Task: estimate the DD-r2SCAN result for the Cr_Ga defect in gallium mononitride (energetically preferred configuration in each charge state) (remark: not checked against measurements).
Answer: defect relaxation volume in charge state -1 at E_F = E_VBM 4.5 Å³, relaxation volume for q = -1, E_F at the CBM -1.5 Å³, formation energy shift per percent of tensile biaxial (001) strain, q = -1, at E_F = E_V -98 meV/% and linear coefficient of E_f(ε) for uniaxial stress in the [100] direction, ε > 0 in tension, charge state -1, ε_F at the VBM -33 meV/%